First-principles data

[hybrid DFT (HSE06)] BaMoF6 [R-3]: highest spin magnetic moment among all atomic sites = 1.733 μB
[DFT (LDA)] Sc2VAlO6 [#146]: highest spin magnetic moment among all atomic sites = 1.648 μB
[EV93] tavorite-type LiCoSO4F: highest spin magnetic moment among all atomic sites = 2.706 μB
[hybrid DFT (HSE06)] InCrO3 [#62], (100) face, 5.4 Å film (remark: not the ground state): highest spin magnetic moment among all atomic sites = 2.508 μB
[DFT (PBEsol)] FeBi2HfO6 [#14]: highest spin magnetic moment among all atomic sites = 3.429 μB
[DFT (LDA)] sinoite (Si2N2O), Si-site Nb (NbSi), 1 in 16 (remark: doubtful: differences from other cells or methods may come from unequal k-meshes, smearings or other settings): highest spin magnetic moment among all atomic sites = 0.745 μB
[TASK] ZrTiSnS6 [P3m1], Ta substituting for Ti, 1 in 4: highest spin magnetic moment among all atomic sites = 0.301 μB
[BEEF-vdW] VPtSe4 [#12]: highest spin magnetic moment among all atomic sites = 1.184 μB
[DFT (PBEsol)] RuTlF6 [R-3m], (11-20) surface, 7.7 Å film: highest spin magnetic moment among all atomic sites = 2.071 μB
[PBEsol+SOC] KGdTe4 [#125], (100) face, 6.7 Å film: highest spin magnetic moment among all atomic sites = 6.729 μB, largest absolute orbital contribution to an atom's magnetic moment = 0.109 μB
[DFT (r2SCAN)] Ga3Al5P5As3 [#8], neutral missing P atom (VP) (site 4 of 5), 32-atom cell: highest spin magnetic moment among all atomic sites = 0.112 μB
[DFT (r2SCAN)] USbSe [#129], (100) face, 4.1 Å film (remark: doubtful: differences from other cells or methods may come from unequal k-meshes, smearings or other settings): highest spin magnetic moment among all atomic sites = 2.592 μB
[hybrid DFT (HSE06)] Na3CrO4 [I-42m], (100) surface, 12.5 Å film: highest spin magnetic moment among all atomic sites = 1.001 μB
[DFT (r2SCAN)] Rb2VF2Br4 [#139], (101) face, 11.6 Å film: highest spin magnetic moment among all atomic sites = 0.984 μB
[optPBE-vdW] LaScFe2O6 [#146] (remark: doubtful: the moment doesn't fit the electron count, so bands are partly filled on this k-mesh): highest spin magnetic moment among all atomic sites = 3.317 μB
[DFT (r2SCAN)] FeWO4Cl [#129], free-standing 2D crystal, 2 layers (remark: not the ground state): highest spin magnetic moment among all atomic sites = 4.068 μB
[TASK] AgNCO [P21/m], Ge substituting for O, 1 in 8 (remark: doubtful: differences from other cells or methods may come from unequal k-meshes, smearings or other settings): highest spin magnetic moment among all atomic sites = 0.515 μB
[r²SCAN+D3(BJ)] Ca2VO3 [Immm]: highest spin magnetic moment among all atomic sites = 2.335 μB
[DFT (r2SCAN)] CePdGa6 [#123], neutral Ce antisite on the Ga site (CeGa) (next to 5 Ga), 32-atom cell: highest spin magnetic moment among all atomic sites = 0.910 μB
[AM05] Cs2K2OsO4 [#12], (010) face, 6.4 Å film: highest spin magnetic moment among all atomic sites = 1.161 μB
[DFT (r2SCAN)] RbNaCuP [#11], neutral missing P atom (VP), 32-atom cell (remark: doubtful: the result may have an error that comes from the set-up or the analysis): highest spin magnetic moment among all atomic sites = 0.032 μB
[DFT (PBEsol)] V2AgO6 [#2], (110) face, 9.9 Å film: highest spin magnetic moment among all atomic sites = 0.419 μB
[hybrid DFT (HSE06)] GdY3Cu2O8 [#38] (remark: doubtful): highest spin magnetic moment among all atomic sites = 6.840 μB
[hybrid DFT (HSE06)] Sr2Fe2OS2F2 [#139], neutral missing S atom (VS), 36-atom cell: highest spin magnetic moment among all atomic sites = 3.382 μB